Simulation summary

* BN (space group No. 187), sheet, number of layers: 1: PBEsol electron affinity 1.28 eV; vs experimental value: BN (cubic, F-43m): electron affinity = -0.3 eV
* Ti2NbCN2 (space group P3m1), neutral C vacancy, 24-atom cell, from the pure elements: WC (remark: doubtful: it includes the strain energy of another functional's geometry) formation energy 1.06 eV